First-principles data

Si substituting for Mo at the coincidence interface of tetragonal MoSi2(110) with Ru(0001), one antisite atom per 1.24 nm², matched at 7:19 surface cells, rotated by 4.2°, Ru strained by 1.6% and 1.3% | GGA-PBEsol (remark: the same calculation in r2SCAN missed its lab check; an idealized interface, with no sites tried inside the Ru; a lower structure may exist; a lower, rearranged form isn't counted; the conductor would break within itself first) | change in work of separation per antisite atom after Rice and Wang, antisite on the Ru fracture surface, negative if embrittling -1.40 eV
Ti substituting for Si at the coincidence interface of C54 TiSi2(001) with Ru(0001), one antisite atom per 0.79 nm², matched at 1:3 surface cells, rotated by 29.9°, Ru strained by 2% and 1.4%, with a the shortest axis and c the longest | RPBE (remark: the same calculation in r2SCAN missed its lab check; an idealized interface, with no sites tried inside the Ru; the conductor would break within itself first) | change in work of separation per antisite atom after Rice and Wang, antisite on the Ru fracture surface, negative if embrittling -0.19 eV